DFT results

vdW-DF-cx run on LaCoGe [P4/nmm], no spin (remark: doubtful: it includes the strain energy of another functional's geometry) finished: ΔE vs. the FM-initialized calculation = 19.60 meV per Co atom
MS1 run on monoclinic Nb2CoAl4 [Cm], spin-paired calculation (remark: doubtful: it includes the strain energy of another functional's geometry) finished: ΔE vs. the FM-initialized calculation = 379.1 meV per Co atom
BEEF-vdW run on orthorhombic Co5Al [Amm2], spin-paired calculation (remark: doubtful: it includes the strain energy of another functional's geometry) finished: ΔE vs. the FM-initialized calculation = 189.2 meV per Co atom
r2SCAN run on CoSeS [Pmn21], spins alternating (110) planes (remark: doubtful: it includes the strain energy of another functional's geometry) finished: ΔE vs. the FM-initialized calculation = 75.08 meV per Co atom
LDA run on CoPt4 [I4/mmm], no spin (remark: doubtful: it includes the strain energy of another functional's geometry) finished: ΔE vs. the FM-initialized calculation = 200.4 meV per Co atom
WC run on orthorhombic Co5Ga [Cmmm], spin-paired calculation (remark: doubtful: it includes the strain energy of another functional's geometry) finished: ΔE vs. the FM-initialized calculation = 82.88 meV per Co atom
r2SCAN run on orthorhombic CoAu3In3Sn [Pmm2], spin-paired calculation (remark: doubtful: it includes the strain energy of another functional's geometry) finished: ΔE vs. the FM-initialized calculation = 246.6 meV per Co atom
LDA run on Co8Sn [I4/mmm], no spin (remark: doubtful: it includes the strain energy of another functional's geometry) finished: ΔE vs. the FM-initialized calculation = 107.8 meV per Co atom